{"formula": "Ga vacancy with added 2 H near the interface of Si3N4 on the polar faces of Al0.25Ga0.75N", "case": "3.2 Å from interface 1 on the Al0.25Ga0.75N side, metal-face Al0.25Ga0.75N(0001) in contact with Si3N4", "xc": "HSE06", "remark": "one site in one model; not checked against measurements", "energy released on binding 2 free H atoms at constant charge 0 [eV]": 9.65, "energy released on binding 2 free H atoms at constant charge -1 [eV]": 9.74, "energy released on binding 2 free H atoms, EF at mid-gap of Al0.25Ga0.75N [eV]": 9.74, "E_bind (positive = bound) referenced to 2 H atoms in vacuum, EF = EC of Al0.25Ga0.75N [eV]": 6.59}
{"formula": "an O vacancy with added 2 H near the interface of monoclinic HfO2(001) on amorphous SiO2", "case": "5.9 Å into the monoclinic HfO2 from interface 1", "xc": "HISS", "remark": "one site in one model; its depth differs with its charge; not checked against measurements", "energy released on binding 2 free H atoms at constant charge +2 [eV]": 6.30, "energy released on binding 2 free H atoms at constant charge +1 [eV]": 4.57, "energy released on binding 2 free H atoms at constant charge 0 [eV]": 5.57, "energy released on binding 2 free H atoms at constant charge -1 [eV]": 5.59, "energy released on binding 2 free H atoms at constant charge -2 [eV]": 6.13, "binding energy (positive if bound) relative to 2 free H atoms (Fermi level at mid-gap of monoclinic HfO2) [eV]": 6.30}
{"formula": "V_O carrying 2 extra H atoms near the amorphous SiO2/orthorhombic Hf0.5Zr0.5O2(100) interface", "case": "z = 5.7 Å into amorphous SiO2, with z = 0 at interface 1", "xc": "HSE06", "remark": "one site in one model; includes a wider rearrangement of the stack; the passivant doesn't stay bonded at the defect; not checked against measurements", "binding energy (positive if bound) relative to 2 free H atoms (Fermi level at the VBM of orthorhombic Hf0.5Zr0.5O2) [eV]": 7.73}
{"formula": "defect complex V_O + 2 H near the heterointerface of an amorphous HfO2 film on amorphous InGaZnO4", "case": "z = 6.3 Å into amorphous InGaZnO4, with z = 0 at interface 1", "xc": "r²SCAN", "remark": "one site in one model; a nearby site is lower; a lower state of another sort isn't counted; a lower structure may be missing; the passivant doesn't stay bonded at the defect; includes a wider rearrangement of the stack; its depth differs with its charge; not checked against measurements", "energy released on binding 2 free H atoms at constant charge +2 [eV]": 5.68}
{"formula": "a Si vacancy with added 2 H near the interface of SiO2 on Si0.75Ge0.25(001) strained to Si", "case": "3.5 Å into the Si0.75Ge0.25 from interface 1", "xc": "HSE06", "remark": "one site in one model; a nearby site is lower; a lower state of another sort isn't counted; not checked against measurements", "energy released on binding 2 free H atoms at constant charge -2 [eV]": 5.68, "E_bind (positive = bound) referenced to 2 H atoms in vacuum, EF = EC of Si0.75Ge0.25 [eV]": 5.75}
{"formula": "an N vacancy with added 2 H near the interface of Si3N4 on Si(001)", "case": "3.7 Å into the amorphous Si3N4 from interface 1", "xc": "HISS", "remark": "one site in one model; the passivant doesn't stay bonded at the defect; not checked against measurements", "energy released on binding 2 free H atoms at constant charge +1 [eV]": 5.33, "binding energy relative to 2 free H atoms (positive if bound), Fermi level at the VBM of Si [eV]": 5.33, "energy to remove 2 H atoms to the free-atom limit, Fermi level at the Si midgap [eV]": 5.33}
{"formula": "V_O–2H complex near the a-Al2O3/β-Ga2O3(-201) interface", "case": "z = 0.7 Å into amorphous Al2O3, with z = 0 at interface 2", "xc": "HISS", "remark": "one site in one model; a lower structure may be missing; not checked against measurements", "energy released on binding 2 free H atoms at constant charge +2 [eV]": 4.74}
{"formula": "(V_O + 2H) defect near the Al2O3/In0.5Ga0.5As(001) interface with cation termination of the In0.5Ga0.5As", "case": "0.1 Å from interface 1 into the In0.5Ga0.5As, whose upper (001) face is cation-terminated and abuts Al2O3", "xc": "r²SCAN", "remark": "one site in one model; not checked against measurements", "energy released on binding 2 free H atoms at constant charge +2 [eV]": 5.58, "energy released on binding 2 free H atoms at constant charge 0 [eV]": 4.24, "energy gained on binding 2 isolated hydrogen atoms, Fermi level at the VBM of In0.5Ga0.5As [eV]": 4.60, "energy released on binding 2 free H atoms, EF at mid-gap of In0.5Ga0.5As [eV]": 4.41, "E_bind (positive = bound) referenced to 2 H atoms in vacuum, EF = EC of In0.5Ga0.5As [eV]": 4.24}
{"formula": "an O vacancy with added 2 H near the interface of amorphous SiO2 on amorphous InGaZnO4", "case": "6.3 Å into the amorphous InGaZnO4 from interface 2", "xc": "HSE06", "remark": "one site in one model; an unsure charge correction; a lower structure may be missing; includes a wider rearrangement of the stack; its depth differs with its charge; not checked against measurements", "energy released on binding 2 free H atoms at constant charge +2 [eV]": 5.22}
{"formula": "defect complex V_O + 2 H near the heterointerface of an amorphous HfO2 film on amorphous Al2O3", "case": "z = 0.1 Å into amorphous Al2O3, with z = 0 at interface 1", "xc": "r²SCAN", "remark": "one site in one model; not checked against measurements", "energy released on binding 2 free H atoms at constant charge 0 [eV]": 6.15, "energy released on binding 2 free H atoms, for EF = E_CBM of amorphous HfO2 [eV]": 5.77}
{"formula": "an O vacancy with added 2 H near the interface of Al2O3 on Ga-terminated GaAs(001)", "case": "0.1 Å into the amorphous Al2O3 from interface 1, the upper cation-terminated (001) face of GaAs against Al2O3", "xc": "HSE06", "remark": "one site in one model; includes a wider rearrangement of the stack; not checked against measurements", "energy released on binding 2 free H atoms at constant charge +1 [eV]": 3.56, "energy released on binding 2 free H atoms at constant charge 0 [eV]": 4.38, "energy released on binding 2 free H atoms at constant charge -2 [eV]": 5.28}
{"formula": "O-vacancy–2H complex near the interface of a Si4O5N2 overlayer on Si(001)", "case": "at a depth of 0.6 Å in the Si from interface 2", "xc": "r²SCAN", "remark": "one site in one model; a nearby site is lower; a lower state of another sort isn't counted; not checked against measurements", "energy released on binding 2 free H atoms at constant charge 0 [eV]": 4.61, "binding energy relative to 2 free H atoms (positive if bound), Fermi level at the VBM of Si [eV]": 4.61, "energy to remove 2 H atoms to the free-atom limit, Fermi level at the Si midgap [eV]": 4.61, "E_bind (positive = bound) referenced to 2 H atoms in vacuum, EF = EC of Si [eV]": 4.61}